* GeS (100) [Pnma]/La₂SiO₅ (010) [P2₁/c]: r2SCAN+rVV10 ideal work of separation 0.644 J/m2, shortest nearest-neighbour distance across the interface 1.91 Å, interface dipole (ID) 0.543 eV
* Fm-3m Ag(111) on P63/mmc ScAl3C3(0001): r2SCAN+rVV10 (remark: this method failed a lab check: work of separation) ideal work of separation 1.35 J/m2
* gold in aluminum at 400 K: r2SCAN GB segregation free energy -0.470 eV, solute segregation energy at the strongest trapping site -0.527 eV, misfit volume ΔV 0.616 Å³
* V₂MoO₈ (010) [Cmm2]/Cu₂ZnSnS₄ (001) [I-4] interface, coincidence cell 2: r2SCAN+rVV10 with HSE06 band edges valence band offset E_v(V₂MoO₈) − E_v(Cu₂ZnSnS₄) -1.36 eV, conduction band offset E_c(V₂MoO₈) − E_c(Cu₂ZnSnS₄) -0.738 eV
* Na (100) [Im-3m]/CrB₄ (100) [Pnnm], coincidence cell 4: r2SCAN+rVV10 ideal work of separation 1.88 J/m2, shortest nearest-neighbour distance across the interface 2.38 Å, Φ(Na) − Φ(CrB₄) -1.76 eV
* Fm-3m TiN(100) on P4/nmm PrOCl(001): r2SCAN+rVV10 shortest nearest-neighbour distance across the interface 2.72 Å, interface dipole (ID) -0.212 eV
* Mo (110) bonded to anatase-type TiO₂ (001): r2SCAN+rVV10 film–substrate separation 1.38 Å
* P-3m1 Nd2O3(01-11) on Fd-3m Si(111), fit 2: r2SCAN+rVV10 ideal work of separation 2.35 J/m2, shortest nearest-neighbour distance across the interface 1.69 Å, interface dipole (ID) -2.05 eV
* 2D heterostructure GaTe/MoSe₂: r2SCAN+rVV10 with HSE06 band edges (remark: this method failed a lab check: barrier for holes) valence band offset E_v(MoSe₂) − E_v(GaTe) 0.0540 eV
* La4Ga3Ge [Pmm2]: r2SCAN ΔE_f -0.78 eV/atom
* 2D heterostructure HfSe₂/ZrSe₂: r2SCAN+rVV10 with HSE06 band edges conduction band offset E_c(HfSe₂) − E_c(ZrSe₂) 0.154 eV
* Cr₂Mn₃Ga intermetallic [No. 164]: r2SCAN bulk modulus 86 GPa
* CuMnAs (001) [P4/nmm]/BaNb₄O₆ (100) [P4/mmm]: r2SCAN+rVV10 ideal work of separation 2.36 J/m2, shortest nearest-neighbour distance across the interface 2.12 Å, Φ(CuMnAs) − Φ(BaNb₄O₆) 1.54 eV
* Ag₃PS₄ (110) [Pmn2₁] contacted by NiGe (011) [Pnma]: r2SCAN+rVV10 with HSE06 band edges (remark: this method failed a lab check: a barrier's change between two metals on one substrate) Φ_Bn 1.24 eV, Φ_Bp 1.06 eV
* a-Al₀.₆Si₀.₄N₁.₁₃–4H-SiC interface: dielectric-dependent PBE0 (remark: a learned potential made the glass) calculated insulator bandgap E_g 4.25 eV
* I4/mmm TiAl3(101) on P63mc CdS(11-20): r2SCAN+rVV10 with HSE06 band edges (remark: this method failed a lab check: a barrier's change between two metals on one substrate) Φ_Bn -0.0378 eV, Φ_Bp 2.23 eV